Computed values

- MnPd4In (P2/m): r²SCAN magnetic moment per atom 0.00 Bohr magnetons per atom
- KZnScSeS2 (Cmc21): r²SCAN magnetic moment per atom 0.00 Bohr magnetons per atom
- Cu2HgSiO4 (I-42m): r2SCAN+rVV10 magnetic moment per atom 0.05 Bohr magnetons per atom
- MoO2 (Pnma): r²SCAN magnetic moment per atom 0.00 Bohr magnetons per atom